Computed values

Se4SiSr2 [Ama2]
functional: r2SCAN+rVV10
energy spacing of the two uppermost valence bands: 0.09 eV

Al2MoO4(SeO3)2 [Pnma]
functional: DFT (r2SCAN)
energy spacing of the two uppermost valence bands: 0.00 eV

Cs2GeHgTe4 [I-42m]
functional: r2SCAN+rVV10
energy spacing of the two uppermost valence bands: 0.00 eV

anti-CdCl2-type Cs2O
functional: r2SCAN+rVV10
energy spacing of the two uppermost valence bands: 0.15 eV

Br8CaSr3 [R-3m]
functional: r2SCAN+rVV10
energy spacing of the two uppermost valence bands: 0.28 eV

BaBrCuO2 [Cmcm]
functional: DFT (r2SCAN)
energy spacing of the two uppermost valence bands: 0.01 eV

Ag3Ca2O6Ta [C2/m]
functional: DFT (r2SCAN)
energy spacing of the two uppermost valence bands: 0.00 eV

BrI5Tl6 [C2/m]
functional: r2SCAN+rVV10
energy spacing of the two uppermost valence bands: 0.32 eV